Computed values

At the PBEsol on r2SCAN geometries level, lanthanum diffusion via vacancies in RuAl (ruthenium monoaluminide) (Pm-3m, cubic) (starting from La_Ru + V_Ru, lowest-energy pair with La moved to the Al site) (remark: not checked against measurements; an upper bound; activation energies built on it missed their lab check) shows a migration energy for three-dimensional diffusion of 2.97 eV and a peak energy of the highest impurity–vacancy exchange step, measured from the most strongly bound impurity–vacancy pair of 1.83 eV. At the r²SCAN level, diffusion of the pair of substitutional Mn and a vacancy on Ni sites along the (110) twin boundary in MnP-type NiSi (remark: not checked against measurements) shows a diffusion barrier along [001] of 2.25 eV, a diffusion barrier along [1-10] of 2.25 eV, a minimum migration barrier over directions, relative to the bulk value of -0.21 eV and a migration barrier in the easiest direction minus the bulk's, plus the segregation energy of -0.88 eV. According to PBEsol, diffusion of the pair of substitutional Si and a vacancy on Ni sites along the Σ5 (210)[001] symmetric tilt grain boundary in CsCl-type NiAl (remark: not checked against measurements; the defect's lowest form includes an antisite, and might come apart; a path might leave an antisite behind; a lower path may exist) has a diffusion barrier along [001] of 1.55 eV, a diffusion barrier along [1-20] of 2.58 eV, a minimum migration barrier over directions, relative to the bulk value of -0.82 eV and a migration barrier in the easiest direction minus the bulk's, plus the segregation energy of -2.24 eV. According to optB86b-vdW on r2SCAN geometries, calcium diffusion via vacancies in MoSi2 (moly disilicide) (I4/mmm, tetragonal) (on the Si sublattice, in a pair with one Si vacancy) (remark: not checked against measurements; activation energies built on it missed their lab check) has a migration barrier within the (001) plane of 1.20 eV, an upper limit on the migration energy for diffusion in all three dimensions of 1.98 eV and a peak energy of the highest impurity–vacancy exchange step, measured from the most strongly bound impurity–vacancy pair of 0.33 eV. At the r²SCAN level, gold interstitial migration in cubic scandium sesquioxide (path: the lowest for long-range travel, charge +1) (remark: not checked against measurements) shows an activation barrier for hopping of 1.27 eV. According to RPBE on r2SCAN geometries, V migration by the vacancy mechanism in OsAl (Pm-3m) (starting from V on Os's site and a vacancy of Os, whose lowest pair has V moved to Al's site) (remark: not checked against measurements; an upper bound; activation energies built on it missed their lab check) has a migration energy for three-dimensional diffusion of 2.79 eV and a peak energy of the highest impurity–vacancy exchange step, measured from the most strongly bound impurity–vacancy pair of 1.78 eV. At the r²SCAN level, rhenium diffusion via vacancies in PtAl2 (platinum dialuminide) (Fm-3m, cubic) (on the Al sublattice, in a pair with one Al vacancy) (remark: not checked against measurements; a structure wasn't relaxed in its final electronic state; activation energies built on it missed their lab check) shows a migration energy for three-dimensional diffusion of 2.30 eV and a peak energy of the highest impurity–vacancy exchange step, measured from the most strongly bound impurity–vacancy pair of 2.30 eV. At the optB86b-vdW on r2SCAN geometries level, potassium diffusion via vacancies in MoN (molybdenum mononitride) (Pnma, orthorhombic) (Mo-site substitution plus Mo vacancy, b < c < a cell convention) (remark: not checked against measurements; the perfect host can distort, which makes this less sure; a structure wasn't relaxed in its final electronic state; activation energies built on it missed their lab check) shows a diffusion barrier along [010] of 3.03 eV, an upper bound on the migration barrier within the (100) plane of 3.28 eV, an upper limit on the migration energy for diffusion in all three dimensions of 3.71 eV and a peak energy of the highest impurity–vacancy exchange step, measured from the most strongly bound impurity–vacancy pair of 0.12 eV. According to HSE06 on r2SCAN geometries, Cu migration by the interstitial mechanism in TaN (P-6m2) (remark: not checked against measurements; a lower path may be missing; a hybrid on so coarse a k-mesh is unreliable in a metal) has a migration barrier within the (001) plane of 4.10 eV. At the PBEsol level, nickel interstitial migration in alpha-calcium difluoride (path: the lowest for long-range travel, charge 0) (remark: not checked against measurements) shows an activation barrier for hopping of 0.53 eV, a volume of migration, defined as +∂Em/∂p of -9.3 Å3, a strain derivative of the migration barrier for biaxial strain in the (001) plane (tensile positive), minimum over orientations of 53 meV/%, a maximum ∂Em/∂ε_biax over orientations, (001) plane, tensile strain positive of 111 meV/%, a min. dE_m/dε over orientations (uniaxial stress ∥ [110], tensile ε > 0) of 12 meV/% and a largest (most positive) strain coefficient of the migration energy among orientations, under uniaxial tension along [110] of 45 meV/%. According to PBEsol on r2SCAN geometries, silver diffusion via vacancies in NbC (columbium carbide) (Fm-3m, cubic) (on the Nb sublattice, in a pair with one Nb vacancy) (remark: not checked against measurements; the ideal crystal is unstable in this method; an upper bound; activation energies built on it missed their lab check) has a migration energy for three-dimensional diffusion of 3.68 eV and a peak energy of the highest impurity–vacancy exchange step, measured from the most strongly bound impurity–vacancy pair of 2.83 eV. At the optB86b-vdW on r2SCAN geometries level, beryllium interstitial migration in Nb2N (niobium subnitride) (P-31m, trigonal) (remark: not checked against measurements) shows a migration barrier within the (001) plane of 1.98 eV, a migration energy for three-dimensional diffusion of 2.93 eV and a transition-state solution energy of Be, highest saddle, vs. elemental bulk Be of 3.94 eV.